Computed values

When TlPO4·H2O (P-1) is calculated with r2SCAN meta-GGA, the electron density of states mass is 0.54 m_e, the effective density of conduction states at 300 K is 1e+19 per cm³, the distance to the next conduction band is 1.10 eV, the hole mass is 4.6 m_e, the hole density of states mass is 7.4 m_e and the effective density of valence states at 300 K is 5.1e+20 per cm³.